| crystal | space group | method | calculated energy gap [eV] |
|---|---|---|---|
| Fe4N | P312 | DFT-PBEsol | 0.0 |
| CaHg3As6O18Br2 | P1 | DFT (r2SCAN) | 2.0 |